Simulation summary

When a film of CsF (110) (Fm-3m) on Al2O3 (0001) (R-3c) is calculated with r²SCAN+rVV10, the W_sep is 1.54 J m-2, the shortest distance across the interface is 1.73 Å and the interface dipole is -1.78 eV.
When a film of MoS2 (0001) (R3m) on BeO (0001)B (P6_3mc), coincidence cell 2 is calculated with r²SCAN+rVV10, the W_sep is 0.616 J m-2, the shortest distance across the interface is 2.26 Å and the interface dipole is -0.301 eV.
We ran r²SCAN+rVV10 on a film of WSe2 (0001) (P6_3/mmc) on RbBr (100) (Fm-3m) and found that its W_sep is 0.223 J m-2, its shortest distance across the interface is 3.61 Å and its interface dipole is 0.215 eV.
When a film of Rb2CaH4 (001) (I4/mmm) on Lu2O3 (100) (Ia-3) is calculated with r²SCAN+rVV10, the W_sep is 1.21 J m-2, the shortest distance across the interface is 2.10 Å and the interface dipole is -0.257 eV.
We ran r²SCAN+rVV10 on an Ag (001)/VN (110) stack and found that its W_sep is 1.98 J m-2, its metal–substrate work of adhesion Wa (not exceeding 2σ_metal) is 1.98 J m-2, its equilibrium contact angle is 57.9 degrees and its interfacial separation is 2.21 Å.
We ran r²SCAN+rVV10 on Pmmn CuTe(001) on Pnna GeAsSe(001) (remark: this method failed a lab check: work of separation) and found that its W_sep is 0.254 J m-2.
When a film of Co2Si (001) (Pnma) on Ba2PbO4 (112) (I4/mmm) is calculated with r²SCAN+rVV10 (remark: this method failed a lab check: work of separation), the W_sep is 2.37 J m-2.
When a film of In (110) (I4/mmm) on PdAs2 (100) (Pa-3) is calculated with r²SCAN+rVV10, the W_sep is 1.38 J m-2, the shortest distance across the interface is 2.68 Å and the contact potential difference (CPD) is -1.04 eV.
When Fm-3m SrS(100) on P4/nmm BaHfN2(001), fit 2 is calculated with r²SCAN+rVV10, the W_sep is 0.394 J m-2, the shortest distance across the interface is 2.88 Å and the interface dipole is 0.367 eV.
We ran r²SCAN+rVV10 on a film of Li (100) (Im-3m) on YB2 (10-11) (P6/mmm) and found that its W_sep is 1.66 J m-2, its shortest distance across the interface is 2.26 Å and its contact potential difference (CPD) is -0.263 eV.
When a film of BaTe (100) (Fm-3m) on TbN (100) (Fm-3m) is calculated with r²SCAN+rVV10, the W_sep is 0.495 J m-2, the shortest distance across the interface is 3.32 Å and the interface dipole is -0.00252 eV.
We ran r²SCAN+rVV10 on a film of PrMg2 (111) (Fd-3m) on Cu2O (111) (Pn-3m) (remark: this method failed a lab check: work of separation) and found that its W_sep is 2.69 J m-2.
We ran r²SCAN+rVV10 on P42/mmc PtS(001) on R-3c Al2O3(01-12), fit 3 and found that its W_sep is 0.518 J m-2, its shortest distance across the interface is 2.51 Å and its interface dipole is -0.480 eV.
We ran r²SCAN+rVV10 on a Cu (111)/Ta-terminated tungsten carbide-type TaN (10−11) stack and found that its W_sep is 3.65 J m-2, its metal–substrate work of adhesion Wa (not exceeding 2σ_metal) is 3.65 J m-2, its equilibrium contact angle is 13.9 degrees and its interfacial separation is 2.28 Å.
When a film of Pt (110) (Fm-3m) on Co2AlSi2 (01-11) (P-3m1), coincidence cell 3 is calculated with r²SCAN+rVV10, the W_sep is 4.31 J m-2, the shortest distance across the interface is 2.28 Å and the contact potential difference (CPD) is 0.702 eV.
We ran r²SCAN+rVV10 on a film of Rb2CaH4 (001) (I4/mmm) on Sr3SiO (010) (Pnma) and found that its W_sep is 0.500 J m-2, its shortest distance across the interface is 2.49 Å and its interface dipole is -1.01 eV.
When a film of ScPt (110) (Pm-3m) on BaSe3 (101) (P-42_1m) is calculated with r²SCAN+rVV10 (remark: this method failed a lab check: work of separation), the W_sep is 2.24 J m-2.
We ran r²SCAN+rVV10 on F-43m GaSb(111)A on P-62m CaAgAs(10-10) and found that its W_sep is 1.30 J m-2 and its shortest distance across the interface is 2.48 Å.
When a film of ScNi2 (111) (Fd-3m) on YNi2 (111) (Fd-3m) is calculated with r²SCAN+rVV10, the W_sep is 4.22 J m-2, the shortest distance across the interface is 2.51 Å and the contact potential difference (CPD) is 1.44 eV.
We ran r²SCAN+rVV10 on a film of CrSb (10-11) (P6_3/mmc) on TlBr (110) (Pm-3m), coincidence cell 2 (remark: this method failed a lab check: work of separation) and found that its W_sep is 1.04 J m-2.
When a film of ZrRh3 (110) (Pm-3m) on Cu2SnS3 (010) (Cc) is calculated with r²SCAN+rVV10 (remark: this method failed a lab check: work of separation), the W_sep is 3.03 J m-2.
We ran r²SCAN+rVV10 on a film of Na2S (110) (Fm-3m) on Na2Se (110) (Fm-3m), coincidence cell 3 and found that its W_sep is 0.948 J m-2, its shortest distance across the interface is 2.82 Å and its interface dipole is -0.121 eV.
When Fd-3m YRh2(100) on Cmcm Ca3VN3(100) is calculated with r²SCAN+rVV10 (remark: this method failed a lab check: work of separation), the W_sep is 1.98 J m-2.
When P63/mmc Ru(0001) on P63/mmc Zr(0001) is calculated with r²SCAN+rVV10, the W_sep is 5.24 J m-2, the shortest distance across the interface is 2.51 Å and the contact potential difference (CPD) is 0.578 eV.